Simulation summary

GGA-PBEsol run on MgLu2O4 in Fd-3m finished: B0 = 133 GPa